Simulation summary

MoO2Br2 + HCOOH → MoO2(HCOO)Br + HBr (gas-phase protonolysis) by ωB97M-V//ωB97X-D3(BJ) (remark: this method missed its lab check on activation energies) -> singlet TS enthalpy relative to isolated reactants (T = 298 K) 34.2 kJ/mol